Simulation summary

[optB88-vdW//rev-vdW-DF2] reaction Mo(N(CH3)2)2* + H* → Mo(N(CH3)2)* + HN(CH3)2* on Mo(321) (remark: the same calculation in rev-vdW-DF2 missed its lab check; the saddle is only one stage's, and another may be higher; DFT didn't follow the whole path): ETS − EIS, with the reactants adsorbed separately as the initial state = 1.60 eV
[RPBE//rev-vdW-DF2] *Al(CH3CH(CH2)CH3)3 + *CuCl → *Al(CH3CH(CH2)CH3)3Cl + *Cu over θ-CuAl2(001) (Al-terminated) (remark: only an estimate, as no saddle converged; further bonds break past the saddle): ETS − EIS, with the reactants adsorbed separately as the initial state = 1.46 eV
[rev-vdW-DF2] the reaction acac* + H2O2* → Hacac* + OOH* on Rh(111), Hacac: acetylacetone (enol), acac: acetylacetonate (remark: this method missed its lab check; the path may rise further; only an estimate, as no saddle converged; the top lies below the separated reactants or products): ETS − EIS, with the reactants adsorbed separately as the initial state = -0.03 eV
[optB88-vdW//rev-vdW-DF2] the reaction C2H4* + O* → CH2CH* + OH* on Cu(111) (remark: the same calculation in rev-vdW-DF2 missed its lab check): ETS − EIS, with the reactants adsorbed separately as the initial state = 1.06 eV
[rev-vdW-DF2] surface reaction Nb(CH3)3Cl2* + H* → Nb(CH3)2Cl2* + CH4* on the Si-terminated NbSi2(10-12) surface (remark: this method missed its lab check): ETS − EIS, with the reactants adsorbed separately as the initial state = 0.87 eV
[RPBE//rev-vdW-DF2] the reaction cyclo[C(CHCH2)CHCHCHCH]* + O* → cyclo[C(CHCH)CHCHCHCH]* + OH* on Ir(211): ETS − EIS, with the reactants adsorbed separately as the initial state = 1.86 eV
[r2SCAN+rVV10//rev-vdW-DF2] conversion of IrCl3* + H* into IrCl2* + HCl* on the Si-terminated IrSi(011) slab (bulk cell with b < a < c) (remark: the same calculation in rev-vdW-DF2 missed its lab check; a bond is so stretched that an adsorbate may be little more than its pieces; a lower path, on which other bonds change too, may exist): ETS − EIS, with the reactants adsorbed separately as the initial state = 1.25 eV
[r2SCAN+rVV10//rev-vdW-DF2] reaction Ti(CH3CH(CH3)O)4* + H* → Ti(CH3CH(CH3)O)3* + CH3CH(CH3)OH* on Si-terminated C54-TiSi2(111) (remark: the same calculation in rev-vdW-DF2 missed its lab check; the saddle is only one stage's, and another may be higher; DFT didn't follow the whole path): ETS − EIS, with the reactants adsorbed separately as the initial state = 1.85 eV
[optB88-vdW//rev-vdW-DF2] reaction Ru(PhEt)* + O* → Ru(cyclo[C(CH2CH2)CHCHCHCHCH])* + OH* on Ru(10-15), PhEt: ethylbenzene (remark: the same calculation in rev-vdW-DF2 missed its lab check): ETS − EIS, with the reactants adsorbed separately as the initial state = 1.86 eV
[r2SCAN+rVV10//rev-vdW-DF2] reaction SiH4* + Br* → SiH3* + HBr* on Si-terminated ZrSi2(021) (axes c < a < b) (remark: the same calculation in rev-vdW-DF2 missed its lab check; a lower path, on which other bonds change too, may exist): ETS − EIS, with the reactants adsorbed separately as the initial state = 1.95 eV
[r2SCAN+rVV10//rev-vdW-DF2] Langmuir–Hinshelwood step MoF* + H* → Mo* + HF* on Si-terminated tetragonal MoSi2(112) (remark: the same calculation in rev-vdW-DF2 missed its lab check; the saddle is only one stage's, and another may be higher; DFT didn't follow the whole path; the top lies below the separated reactants or products): ETS − EIS, with the reactants adsorbed separately as the initial state = 2.16 eV
[rev-vdW-DF2] the reaction AlH3Cl* + WO2Cl* → WHO2Cl* + AlH2Cl* on W(110) (remark: this method missed its lab check): ETS − EIS, with the reactants adsorbed separately as the initial state = 0.49 eV
[RPBE//rev-vdW-DF2] the reaction Ti(N(CH3)2)2Cl2* + AlCl2* → Ti(N(CH3)2)2Cl* + AlCl3* on Al-terminated γ-TiAl(110): ETS − EIS, with the reactants adsorbed separately as the initial state = 0.56 eV
[optB88-vdW//rev-vdW-DF2] the reaction acac* + HCOOH* → Hacac* + HCOO* on Co(0001), Hacac: acetylacetone (enol), acac: acetylacetonate (remark: the same calculation in rev-vdW-DF2 missed its lab check): ETS − EIS, with the reactants adsorbed separately as the initial state = 0.52 eV
[r2SCAN+rVV10//rev-vdW-DF2] reaction CH2CN* + O* → CHCN* + OH* on the Ni(111) surface (remark: the same calculation in rev-vdW-DF2 missed its lab check): ETS − EIS, with the reactants adsorbed separately as the initial state = 1.20 eV
[r2SCAN+rVV10//rev-vdW-DF2] the reaction Al(CH3CH(CH2)CH3)2* + RhCl(CO)2* → Al(CH3CH(CH2)CH3)2Cl* + Rh(CO)2* on Al/Rh-terminated RhAl(110) (remark: the same calculation in rev-vdW-DF2 missed its lab check): ETS − EIS, with the reactants adsorbed separately as the initial state = 0.48 eV
[optB88-vdW//rev-vdW-DF2] the reaction Ru(acac)3* + H* → Ru(acac)2* + Hacac* on Ru/Si-terminated CsCl-type RuSi(110), Hacac: acetylacetone (enol), acac: acetylacetonate (remark: the same calculation in rev-vdW-DF2 missed its lab check; the path may rise further; only an estimate, as no saddle converged): ETS − EIS, with the reactants adsorbed separately as the initial state = 1.10 eV
[r2SCAN+rVV10//rev-vdW-DF2] surface reaction WCl6* + Si* → WCl5* + SiCl* on the Si-terminated (112) surface of tetragonal WSi2 (remark: the same calculation in rev-vdW-DF2 missed its lab check): ETS − EIS, with the reactants adsorbed separately as the initial state = 0.78 eV
[optB88-vdW//rev-vdW-DF2] surface reaction IrF2(ads) + H(ads) → IrF(ads) + HF(ads) on Al/Ir-terminated IrAl(110) (remark: the same calculation in rev-vdW-DF2 missed its lab check; the surface itself rearranges; a lower path, on which other bonds change too, may exist; only an estimate, as no saddle converged; further bonds break past the saddle): ETS − EIS, with the reactants adsorbed separately as the initial state = 1.29 eV
[r2SCAN+rVV10//rev-vdW-DF2] surface reaction AlH(CH3)2(ads) + RuCl4(ads) → AlH(CH3)2Cl(ads) + RuCl3(ads) on Al-terminated RuAl(100) (remark: the same calculation in rev-vdW-DF2 missed its lab check): ETS − EIS, with the reactants adsorbed separately as the initial state = 0.51 eV
[rev-vdW-DF2] formation of Ta(NH)Br* and HBr* from Ta(NH)Br2* and H* on the nitrogen-terminated (10-11) facet of ε-TaN (remark: this method missed its lab check; a much lower path may exist; only an estimate, as no saddle converged): ETS − EIS, with the reactants adsorbed separately as the initial state = 3.79 eV
[optB88-vdW//rev-vdW-DF2] SiH4_ad + Cl_ad → SiH3_ad + HCl_ad on TiSi(210) (Si-terminated, b < c < a) (remark: the same calculation in rev-vdW-DF2 missed its lab check; only an estimate, as no saddle converged): ETS − EIS, with the reactants adsorbed separately as the initial state = 1.39 eV
[optB88-vdW//rev-vdW-DF2] MoO2(NH)Br* + H* → MoO2(NH)* + HBr* on the Mo/N-terminated β-Mo2N(001) surface (remark: the same calculation in rev-vdW-DF2 missed its lab check; the program warned about an electronic state; only an estimate, as no saddle converged): ETS − EIS, with the reactants adsorbed separately as the initial state = 2.82 eV
[optB88-vdW//rev-vdW-DF2] Langmuir–Hinshelwood reaction PtCl2(CO)2* + SiI3* → PtCl(CO)2* + SiClI3* on the Si termination of PtSi(011) (axis convention b < a < c) (remark: the same calculation in rev-vdW-DF2 missed its lab check; a pose with a barely broken bond is lower; the path may rise further; only an estimate, as no saddle converged; the top lies below the separated reactants or products): ETS − EIS, with the reactants adsorbed separately as the initial state = -0.24 eV